DFT results

DFT-r2SCAN gives the (11-20) surface of VMoN2 (space group P63/mmc, no. 194) (6.9 Å film) a density of states within about 0.2 eV of the Fermi level of 0.588 states/eV per atom.

WC gives the (100) surface of Cd3Hg2SeTe4 (space group I-4m2) (4.6 Å film) a calculated smallest direct gap of 1.720 eV.

DFT-PBE gives a neutral vacancy on the O sublattice (V_O) in infinite-layer CaCuO2 (32-atom cell) a density of states within about 0.4 eV of the Fermi level of 0.182 states/eV per atom.

DFT (LDA) predicts that the (110) surface of sphalerite-type cadmium selenide (10.9 Å film) has an ionization energy of 5.80 eV. In experiments on CdSe (wurtzite, P63mc), the ionisation energy is 6.62 eV ((110) face, photothreshold).

DFT-PBEsol predicts that a sheet of VOCl (space group Pmmn) (1 layer) has a work function of 5.04 eV.

PBE+D3(BJ) gives a Cd-on-B substitution (Cd_B) (site 1 of 4) in GaB2As3 (space group P3m1, no. 156) (1 in 16) (remark: doubtful: it includes the strain energy of another functional's geometry) a substitution energy of 0.98 eV.

DFT-r2SCAN gives a neutral vacancy on the Cd sublattice (V_Cd) (site 1 of 2) in Cd3Zn2O5 (space group R-3m, no. 166) (30-atom cell, from the pure elements) (remark: doubtful: it includes the strain energy of another functional's geometry) a formation energy of 4.04 eV.

DFT-PBE gives La4O2Se3S (space group Pmc21) (remark: doubtful: it includes the strain energy of another functional's geometry) an energy of mixing from La2OS2 and La2OSe2 in the Pnma structure of 3.726 meV/atom.

DFT-PBEsol predicts that a neutral B vacancy in AlB2-type ZrB2 (space group P6/mmm) (24-atom cell, B-rich) (remark: doubtful: it includes the strain energy of another functional's geometry) has a formation energy of 3.99 eV.

DFT-r2SCAN predicts that B20 PtAl (remark: doubtful) has a density of states within about 0.4 eV of the Fermi level of 0.162 states/eV per atom.

DFT-PBE predicts that the (110) surface of ZrTiGe2Si2 (space group F222, no. 22) (4.4 Å film) has a work function of 4.27 eV.

DFT-PBEsol gives the neutral H interstitial (H_i) in Na3K2F5 (space group R-3m, no. 166) (30-atom cell, from the pure elements) a formation energy of 2.82 eV.

vdW-DF-cx predicts that the (100) surface of TiVO4 (space group P-421m, no. 113) (9.1 Å film) has a largest spin moment on one atom of 1.317 μB.

MACE-MPA-0 (machine-learned potential) predicts that the (010) surface of Ti5C2N3 (space group Immm, no. 71) (4.3 Å film) has a surface energy of 1.89 J/m2.

LAK gives the (11-20) surface of Al5P4As (space group R3m) (7.9 Å film) an ionization energy of 6.04 eV.

r2SCAN+D3(BJ) predicts that lead tetrafluoride (space group I4/mmm, no. 139) has a mean electron effective mass of 0.66 m_e.